Computed values

bare hexagonal La2O3(0001), surface O atom (bonded to O and 4 La; 2.2 Å below the adsorbate-free surface's top heavy atom) beside reacted F2 (split into 2 × F (on La)), coverage 0.83 per nm²
functional: HSE06 ΔSCF on r²SCAN+rVV10 geometries
remark: its lab check passed, but had no case like this; the substrate's O line converged slowly; other products may be lower; a little less sure, as it converged slowly
O 1s binding energy shift relative to the substrate peak: 3.16 eV

GaN, Mg_{Ga}–As_{N} pair, charge 0, spin 1/2, about C3v symmetry, nucleus: Ga with 4 N at 1.94 to 1.95 Å, 4.64 Å from the atom with the most spin, mean of 6 alike
functional: r²SCAN on HSE06 geometries
remark: the isotropic part lacks core polarization; in a test radical the isotropic part was over 25% off the all-electron value
isotropic hyperfine parameter a(⁶⁹Ga): -5.72 MHz
axial hyperfine coupling constant b of ⁶⁹Ga (with A∥ = a + 2b): 0.88 MHz

bare Pt(111) surface, ordered monolayer of the phosphonic acid C10H6F17O3P (R-PO(OH)2 → RPO3* + H2, R = 1H,1H,2H,2H-perfluorodecyl)
functional: BEEF-vdW on rev-vdW-DF2 geometries
remark: not checked against measurements; a small difference, which magnifies errors
differential reaction energy per molecule from 2.50 to 3.00 molecules/nm² (negative = favorable): -0.1 eV
differential reaction energy per molecule from 3.00 to 3.75 molecules/nm² (negative = favorable): 0.2 eV

Ge(111), with one H on each top Ge atom, etch step (*Ge)GeF3 + F2(g) → *GeF + GeF4(g) (F2 breaking the last Ge-Ge back bond; once the site has reacted with 2 HF), 1.25 nm² cell
functional: r²SCAN+rVV10
remark: not checked against measurements; may include the relief of strain in an etched pit
ΣE(isolated products) − ΣE(isolated reactants): -5.67 eV

the gas-phase dissociative electron attachment e⁻ + Nb(iPr)F4 → NbF4 + iPr⁻
functional: B2GP-PLYP-D3(BJ)//ωB97X-D3(BJ)
remark: not checked against measurements
thermodynamic energy threshold E_thr at 0 K: 2.52 eV

amorphous multicomponent oxide with In, Ga and Zn cations in a mole ratio of 5:1:6, Ga atom (bonded to 4 O at 1.79 to 1.92 Å), defect-free quenched configuration #6
functional: HSE06 on r²SCAN geometries
remark: such values missed their lab check; a learned potential made the glass
⁷¹Ga quadrupole coupling C_Q (eQV_zz/h): 20.3 MHz

vapor-phase conversion of Si(CH2CH3)(CH3)3 and Zn(C2H5)2 into Si(CH2CH3)2(CH3)2 and Zn(C2H5)(CH3) by exchange of ligands
functional: ωB97M-V//ωB97X-D3(BJ)
remark: not checked against measurements
activation enthalpy at 298 K relative to the separated reactants on the singlet surface: 200.8 kJ/mol

gaseous Ti(CH2Ph)Cl3, name: (benzyl)trichlorotitanium
functional: binary-encounter-Bethe (BEB) theory on Hartree-Fock orbitals with an ωB97M-V threshold
remark: not checked against measurements
peak electron-impact total ionization cross section (TICS): 26.2 Å²
electron kinetic energy at the ionisation cross-section peak (E_peak): 74 eV

initially bare Rh(100), after adsorbing 20.9 Cl per nm², reaction Cl(g) → Cl(surface), 1.15 nm² cell
functional: RPBE//r²SCAN+rVV10
remark: r2SCAN+rVV10 missed its lab check; a rebuilt layer, which a real surface needn't reach; r2SCAN+rVV10's magnetism here may be an artefact
integral reaction energy at this coverage, averaged from zero coverage: -2.02 eV

gas-phase abstraction Ti(CH3CH(CH3)O)4 + CH3 → Ti(CH3CH(CH3)O)3(CH3C(CH3)O) + CH4
functional: transition-state theory with Eckart tunneling on ωB97M-V//ωB97X-D3(BJ)
remark: not checked against measurements
base-10 logarithm of the limiting high-pressure rate constant k∞ in cm³ molecule⁻¹ s⁻¹ at 100 °C: -16.5
base-10 logarithm of the limiting high-pressure rate constant k∞ in cm³ molecule⁻¹ s⁻¹ at 200 °C: -15.7
base-10 logarithm of the limiting high-pressure rate constant k∞ in cm³ molecule⁻¹ s⁻¹ at 300 °C: -15.2
base-10 logarithm of the limiting high-pressure rate constant k∞ in cm³ molecule⁻¹ s⁻¹ at 400 °C: -14.7

Si2H6 adsorbed on Si-terminated TaSi2(10-12) precovered with 7.9 Br per nm², slab area 1.53 × 10⁻¹⁴ cm² per cell
functional: RPBE//rev-vdW-DF2
remark: the same calculation in rev-vdW-DF2 missed its lab check on clean surfaces; the surface itself rearranges; it may split as it lands; the layer has a lower arrangement that the search missed; may include a further rebuilding of the surface
surface binding energy of the adsorbate, Eb (negative if bound): 0.17 eV

an O vacancy with added 2 H near the interface of amorphous ZrO2 on amorphous Al2O3, 0.1 Å into the amorphous Al2O3 from interface 1
functional: DFT-HSE06
remark: one site in one model; one charge is only metastable; the glass itself may hold the carrier; the passivant doesn't stay bonded at the defect; includes a wider rearrangement of the stack; this method missed its lab check
(+4/+3) charge transition level above the a-ZrO2 VBM: 5.87 eV